Simulation summary

At the DFT (r2SCAN) level, Zr4Fe6CoAl (space group P-3m1) shows a mean atomic volume of 15 Å³ per atom. According to r2SCAN+rVV10, In2SeS2 (space group R-3m) has a formation energy of -0.7 eV/atom. According to DFT (r2SCAN), delta-tungsten mononitride(10-11) surface has a γ_surf of 1.6 J m⁻². At the r2SCAN+D4 level, SbTe5 (space group C2) shows a surface area fraction of the dominant form on the equilibrium crystal shape of 35 % and a mean surface energy of the equilibrium morphology of 0.24 J m⁻².